HSE06 predicts that the Cd<sub>In</sub> defect in In<sub>2</sub>Se (space group P-3m1, no. 164) (1-in-18 replacement) (remark: doubtful) has a density of states within about 0.4 eV of the Fermi level of 0.221 states/eV per atom. HSEsol gives the Va<sub>Mo</sub> (q = 0) defect (next to 3 Mo and 11 V) in Mo<sub>3</sub>V<sub>13</sub> (space group Amm2, no. 38) (supercell size: 32 atoms) a density of states within about 0.4 eV of the Fermi level of 0.980 states/eV per atom. r2SCAN gives Si substituting for As in SrIr2As2 (space group I4/mmm) (1 in 10) a density of states within about 0.4 eV of the Fermi level of 0.382 states/eV per atom. LDA gives the V<sub>Rh</sub> (q = 0) defect (next to 8 Rh and 4 Zn) in ZnRh<sub>6</sub>Ir (space group P4/mmm, no. 123) (supercell size: 32 atoms) a density of states within about 0.4 eV of the Fermi level of 1.135 states/eV per atom. HSEsol predicts that the V<sub>Cu</sub> (q = 0) defect in SnCu<sub>2</sub>Au<sub>2</sub> (space group P4/mbm, no. 127) (supercell size: 30 atoms) has a density of states within about 0.4 eV of the Fermi level of 0.233 states/eV per atom. HSE06 gives Sn<sub>7</sub>Co<sub>2</sub>La<sub>3</sub> (space group P2/m, no. 10) a density of states within about 0.4 eV of the Fermi level of 0.464 states/eV per atom. HSEsol predicts that the C<sub>N</sub> defect (site 2 of 4) in Ti<sub>2</sub>ZrN<sub>3</sub> (space group P-3m1, no. 164) (1-in-24 replacement) has a density of states within about 0.4 eV of the Fermi level of 0.303 states/eV per atom. HSE12s gives the Cd<sub>Cu</sub> defect (site 1 of 2) in Cu<sub>3</sub>AsS<sub>3</sub>Se (space group Cm, no. 8) (1-in-12 replacement) a density of states within about 0.4 eV of the Fermi level of 0.121 states/eV per atom.